First-principles data

When the reaction SiHBr2* → SiHBr* + Br* on Mo(111) is calculated with optB88-vdW//rev-vdW-DF2 (remark: the same calculation in rev-vdW-DF2 missed its lab check; a reactant or product has no intact minimum; further bonds break past the saddle), the activation barrier from the adsorbed reactant is 0.13 eV. When the reaction Ru(chd)* → Ru* + chd* on Ru(0001) precovered with 1.9 C6H6 per nm² (1.59 nm² cell, chd: 1,3-cyclohexadiene) is calculated with optB88-vdW//rev-vdW-DF2 (remark: the same calculation in rev-vdW-DF2 missed its lab check on clean surfaces' barriers; the saddle is mainly another motion than the bond's breaking), the activation barrier from the adsorbed reactant is 2.42 eV and the reverse activation barrier from the separately adsorbed products is 1.84 eV. We ran rev-vdW-DF2 on the reaction cyclo[C(CH3)CHC(CH3)OSiO]* → SiOC(CH3)(CHC(CH3)(O))* on Rh(111) (remark: this method missed its lab check) and found that its activation barrier from the adsorbed reactant is 0.38 eV.